First-principles data

We ran r²SCAN + T-matrix and Boltzmann transport on Pt replacing Ga (Pt_Ga) in wurtzite gallium nitride (space group P6_3mc) (uncharged, 3 unpaired electrons per defect, mean over crystal directions) (remark: this method missed its lab check; leaves out scattering by the defect's spin or reorientation) and found that its concentration of defects at which the phonon thermal conductivity at room temperature falls by 10% is 2.1e+18 cm^-3 and its concentration of defects at which the phonon thermal conductivity at room temperature falls by 50% is 5.4e+19 cm^-3.
When a surface Hf atom (bonded to 6 O, and to Cl of the adsorbate; 1.3 Å below the adsorbate-free surface's top heavy atom) beside reacted HCl (split into Cl (on Hf) and H (on O)) on pristine monoclinic HfO2(-111) (surface concentration Γ = 0.76 nm⁻²) is calculated with r²SCAN on r²SCAN+rVV10 geometries (remark: other products may be lower), the ground-state Bader charge of Hf is 2.62 e and the net Bader charge of the core-ionized hafnium atom, core-hole charge included is 2.74 e.
When monoclinic (P21/c) Hf0.5Zr0.5O2 with Te on 3.12% of the cation sites (stress-free, one quasi-random Zr16Hf15TeO64 cell) is calculated with GGA-PBEsol (remark: not checked against measurements), the ε_∞ (mean) is 5.21.
We ran ωB97M-V//ωB97X-D3(BJ) on the gas-phase dissociation HfEt(NMe2)3 → HfEt(NMe2)2 + NMe2 (remark: not checked against measurements) and found that its D_0 is 4.28 eV.
When an N atom (bonded to 2 C, and to Si of the surface) of intact adsorbed pyridine on surface of dried amorphous SiO2, with exposed Si atoms under strain and 1.4 free OH per square nanometre (surface concentration Γ = 0.69 nm⁻²) is calculated with HSE06 ΔSCF on r²SCAN+rVV10 geometries (remark: its lab check passed, but had no case like this; one small patch, and a learned potential made the glass; the surface is metastable, as it has a lower form), the BE(N 1s) relative to E_vac of the surface prior to adsorption (single-line experimental calibration) is 407.09 eV.
We ran r²SCAN on polar orthorhombic (Pca21) ZrO2 with Y on 6.25% of the cation sites and compensating vacancies on 1.56% of the O sites (stress-free, one quasi-random Zr30Y2O63 cell) (remark: not checked against measurements) and found that its arithmetic mean of the Voigt and Reuss bulk moduli is 201 GPa and its VRH shear modulus is 97 GPa.
We ran HSE on a vacancy–H defect pair (V_B–H_i) in h-boron nitride (at the measured lattice, charge -1, spin 1/2, about C2v symmetry, nucleus: B with 3 N at 1.39 to 1.47 Å, 1.39 Å from the atom with the most spin, mean of 2 alike) (remark: in a test radical the isotropic part was over 25% off the all-electron value) and found that its isotropic ¹¹B hyperfine coupling constant is -9.23 MHz and its dipolar hyperfine coupling T of ¹¹B (A∥ = a_iso + 2T) is 3.23 MHz.
We ran LAK on r²SCAN geometries on Si (Fd-3m) with Te on 1.56% of the Si sites (7.7×10²⁰ cm⁻³) (periodic array of neutral dopants, at the undoped r2SCAN lattice, no spin-orbit coupling) (remark: not checked against measurements) and found that its impurity potential seen by electrons 0.04 eV from E_C at a crystal momentum transfer of 0.58 Å⁻¹ (rms matrix element × V_cell) is 28 eV Å³.